ordered InTe0.75S0.25 (space group No. 186) by the Wannier-Mott model (on r2SCAN's masses and permittivity) (remark: by the Wannier-Mott model) → computed E_b of the optical-gap exciton 0.02 eV
CdZn4S5 (space group P3m1) by r²SCAN → rigidity modulus 30 GPa, Young's modulus (Y) 78 GPa
HoTa3O9 (space group P21/m) by r2SCANh → calculated density 8.92 g/cm3, energy above the lowest-energy combination of other phases 2 meV per atom
Ga4SnSb2Se (space group I-42m) by HSE → computed VBM–CBM gap 0.56 eV
AgZnGaTe3 (space group No. 8) by r2SCAN with independent particles and HSE06's gap, where absorption reaches 1 per μm → absorption onset (α = 1 μm⁻¹) 1.28 eV
(101)-oriented Sr(SH)I surface (space group No. 62) by r2SCAN+rVV10 → surface energy per unit area 0.33 J/m^2
Mg2Al3CrS8 (space group R-3m) by r²SCAN → B_0 88 GPa
CaBe2P2 (space group P-3m1) by TASK → computed TASK band gap indirectness (E_dir − E_g) 0.93 eV